* reaction Ru(EtCp)(dmpd)* → Ru(cyclo[C(CHCH3)CHCHCHCH])(dmpd)* + H* on Ru(10-11), dmpd: 2,4-dimethylpentadienyl: harmonic transition-state theory on RPBE//rev-vdW-DF2 (remark: close to its periodic image, so may depend on the cell's size) log10 of the backward rate constant in s⁻¹ (300 °C, per site at unit coverages) -5.5
* reaction TiCpCl* → Ti(Cp)* + Cl* on Si-terminated C49-TiSi2(021) (axes a < c < b): harmonic transition-state theory on rev-vdW-DF2 (remark: this method missed its lab check on barriers; the saddle has no imaginary mode on a rigid slab; the surface itself rearranges; the barrier may be far too high, as the path may not begin at the reactant's lowest pose) log10 of the backward rate constant in s⁻¹ (300 °C, per site at unit coverages) 5.0
* reaction TaBr* + H* → Ta* + HBr* on Al-terminated Al3Ta(110): harmonic transition-state theory on optB88-vdW//rev-vdW-DF2 (remark: the same calculation in rev-vdW-DF2 missed its lab check on barriers) log10 of the backward rate constant in s⁻¹ (300 °C, per site at unit coverages) 12.4
* reaction Ni(iPr-amd)2* → Ni(CH3CH(CH3)NC(CH3)NC(CH3)CH3)(iPr-amd)* + H* on Ni-terminated δ-Ni2Si(100) (axes b < a < c), iPr-amd: N,N'-diisopropylacetamidinate: harmonic transition-state theory on RPBE//rev-vdW-DF2 (remark: the barrier may be too low, as DFT didn't follow the whole path) log10 of the backward rate constant in s⁻¹ (300 °C, per site at unit coverages) 0.1, log10 of the reaction probability per collision from the gas (300 °C) -19.6
* elementary step CH3NH2* → CH2NH2* + H* on Si-terminated MoSi2(10-11) (hexagonal phase): harmonic transition-state theory on rev-vdW-DF2 (remark: this method missed its lab check on barriers; the surface itself rearranges) log10 of the backward rate constant in s⁻¹ (300 °C, per site at unit coverages) 0.9
* reaction Rh(EtCp)(CO)2* + O* → Rh(cyclo[C(CHCH3)CHCHCHCH])(CO)2* + OH* on Rh(111): harmonic transition-state theory on r2SCAN+rVV10//rev-vdW-DF2 (remark: the same calculation in rev-vdW-DF2 missed its lab check on barriers; a ligand is bound by another atom than usual; the barrier may be too low, as DFT didn't follow the whole path; the slab's lower magnetic state isn't used) log10 of the backward rate constant in s⁻¹ (300 °C, per site at unit coverages) -1.2
* formation of Mo(N(CH3)2)* and (CH3)3CN* from the adsorbed Mo((CH3)3CN)(N(CH3)2) complex on Mo(321): harmonic transition-state theory on optB88-vdW//rev-vdW-DF2 (remark: the same calculation in rev-vdW-DF2 missed its lab check on barriers) log10 of the backward rate constant in s⁻¹ (300 °C, per site at unit coverages) 7.9
* reaction Co(tmeda)Cl* + Al(CH3)2Cl2* → Co(tmeda)(CH3)Cl* + Al(CH3)Cl2* on Al/Co-terminated CoAl(110), tmeda: tetramethylethylenediamine: harmonic transition-state theory on r2SCAN+rVV10//rev-vdW-DF2 (remark: the same calculation in rev-vdW-DF2 missed its lab check on barriers; the energy of spin polarization is rev-vdW-DF2's; may be too high, as its change with spin is borrowed; the barrier may be far too high, as the path may not begin at the reactant's lowest pose; only an estimate, as no saddle converged; the slab's lower magnetic state isn't used) log10 of the backward rate constant in s⁻¹ (300 °C, per site at unit coverages) -5.8
* reaction Al(C2H5)(CH3)* → Al(CH3)* + C2H5* on Al-terminated γ-TiAl(110): harmonic transition-state theory on rev-vdW-DF2 (remark: this method missed its lab check on barriers; no saddle, as the path falls straight to the products; a reactant or product has no intact minimum) log10 of the backward rate constant in s⁻¹ (300 °C, per site at unit coverages) 10.9
* reaction NbH(Cp)* → NbH* + (Cp)* on Si-terminated NbSi2(10-12): harmonic transition-state theory on optB88-vdW//rev-vdW-DF2 (remark: the same calculation in rev-vdW-DF2 missed its lab check on barriers; the surface itself rearranges; no saddle, and the path may rise further) log10 of the backward rate constant in s⁻¹ (300 °C, per site at unit coverages) 8.2
* the reaction POF3* → PF2O* + F* on Ir(111): harmonic transition-state theory on RPBE//rev-vdW-DF2 log10 of the backward rate constant in s⁻¹ (300 °C, per site at unit coverages) 2.5, log10 of the reaction probability per collision from the gas (300 °C) -12.9
* C6* (chain) → CCCC* + C2* on Al/Sc-terminated Al3Sc(111), chain-C6: a chain of bare carbon atoms: harmonic transition-state theory on RPBE//rev-vdW-DF2 (remark: the surface itself rearranges) log10 of the backward rate constant in s⁻¹ (300 °C, per site at unit coverages) 1.5
* the reaction P2* → 2 P* on Al-terminated θ-CuAl2(001): harmonic transition-state theory on RPBE//rev-vdW-DF2 log10 of the backward rate constant in s⁻¹ (300 °C, per site at unit coverages) -0.6
* Langmuir–Hinshelwood step Al(CH3)2* + WF6* → Al(CH3)2F* + WF5* on W(110): harmonic transition-state theory on RPBE//rev-vdW-DF2 (remark: a bond is so stretched that an adsorbate may be little more than its pieces; only an estimate, as no saddle converged) log10 of the backward rate constant in s⁻¹ (300 °C, per site at unit coverages) -7.6
* HBr* + O* → OH* + Br* step on the Si-terminated (110) facet of Mo3Si: harmonic transition-state theory on optB88-vdW//rev-vdW-DF2 (remark: the same calculation in rev-vdW-DF2 missed its lab check on barriers; no saddle was found on the path) log10 of the backward rate constant in s⁻¹ (300 °C, per site at unit coverages) 4.6
* fragmentation of adsorbed Ti(CH3)Br3 into TiBr3 and CH3 adspecies on Al-terminated Al3Ti(110): harmonic transition-state theory on RPBE//rev-vdW-DF2 (remark: the program warned about an electronic state; a stray imaginary mode, so a lower structure may lie near; no saddle was found on the path) log10 of the backward rate constant in s⁻¹ (300 °C, per site at unit coverages) 9.4
* cyclo[CH2CH2CH2CH2CH2]* → cyclo[CH2CH2CH2CH2CH]* + H* on the Si-terminated (10-12) surface of TaSi2: harmonic transition-state theory on RPBE//rev-vdW-DF2 (remark: the barrier may be too low, as DFT didn't follow the whole path) log10 of the backward rate constant in s⁻¹ (300 °C, per site at unit coverages) 1.7, log10 of the reaction probability per collision from the gas (300 °C) -18.4
* the reaction NiCp(NO)* + O* → Ni(cyclo[CCHCHCHCH])(NO)* + OH* on Ni(111): harmonic transition-state theory on optB88-vdW//rev-vdW-DF2 (remark: the same calculation in rev-vdW-DF2 missed its lab check on barriers; a ligand is bound by another atom than usual) log10 of the backward rate constant in s⁻¹ (300 °C, per site at unit coverages) 0.9
* the reaction Ni(tmeda)Cl2* + AlCl2* → Ni(tmeda)Cl* + AlCl3* on Al/Ni-terminated NiAl(110), tmeda: tetramethylethylenediamine: harmonic transition-state theory on RPBE//rev-vdW-DF2 (remark: the saddle is only one stage's, and another may be higher; DFT didn't follow the whole path) log10 of the backward rate constant in s⁻¹ (300 °C, per site at unit coverages) 2.4
* the reaction Co(CH2CHCH2)(CO)3* → Co(CH2CHCH)(CO)3* + H* on Co/Si-terminated CoSi(100) precovered with 14.1 Si per nm², 1.56 nm² cell: harmonic transition-state theory on optB88-vdW//rev-vdW-DF2 (remark: the same calculation in rev-vdW-DF2 missed its lab check on clean surfaces' barriers; the surface itself rearranges; an adsorbed state may be short-lived; may be too fast, as any rise to the separated fragments isn't counted) log10 of the backward rate constant in s⁻¹ (300 °C, per site at unit coverages) 0.2
* surface step RhF6* + H* → RhF5* + HF* on the Al/Rh-terminated (110) face of RhAl: harmonic transition-state theory on r2SCAN+rVV10//rev-vdW-DF2 (remark: the same calculation in rev-vdW-DF2 missed its lab check on barriers; the surface itself rearranges; only an estimate, as no saddle converged) log10 of the backward rate constant in s⁻¹ (300 °C, per site at unit coverages) -8.9
* the reaction SiH3SiH2SiH2* → SiH2SiH2* + SiH3* on Ru/Si-terminated CsCl-type RuSi(110): harmonic transition-state theory on RPBE//rev-vdW-DF2 (remark: a bond is so stretched that an adsorbate may be little more than its pieces; the saddle has no imaginary mode on a rigid slab; an earlier saddle may be higher; further bonds break past the saddle) log10 of the backward rate constant in s⁻¹ (300 °C, per site at unit coverages) 2.2
* the reaction Pt(cyclo[CH2CH2CHCHCH2CHCHCH])(CH3)2* → Pt(CH3)2* + cyclo[CH2CH2CHCHCH2CHCHCH]* on Si-terminated PtSi(011) (axes b < a < c): harmonic transition-state theory on RPBE//rev-vdW-DF2 (remark: a pose with a barely broken bond is lower; the surface itself rearranges; the saddle is mainly another motion than the bond's breaking) log10 of the backward rate constant in s⁻¹ (300 °C, per site at unit coverages) -3.7
* surface step SiCl3OC(CH3)(CHC(CH3)(O))* → acac* + SiCl3* on the Ni/Si-terminated NiSi(111) surface, acac: acetylacetonate: harmonic transition-state theory on RPBE//rev-vdW-DF2 (remark: only an estimate, as no saddle converged) log10 of the backward rate constant in s⁻¹ (300 °C, per site at unit coverages) -6.9, log10 of the reaction probability per collision from the gas (300 °C) -15.8